DFT-r2SCAN run on LaPdSiN (P4/nmm) (remark: metallic, and in good metals electrons carry most of the heat) finished: κ_e (Wiedemann–Franz, 300 K) = 22 W/m-K, bulk modulus divided by modulus of rigidity = 2.29, longitudinal sound velocity v_L = 5.57 km s⁻¹, transverse wave speed c_T = 2.93 km s⁻¹, average acoustic velocity = 3.27 km s⁻¹, T_Debye = 381 K, amorphous limit of the lattice thermal conductivity = 0.97 W/m-K
r²SCAN shifted to the HSE06 gap run on K3NaZn2Ge2 (Pm) finished: n(589 nm) at 35° from the a axis = 3.65, refractive index along the b axis at 589 nm = 5.01, principal refractive index at 589 nm (axis inclined 50° to c) = 4.93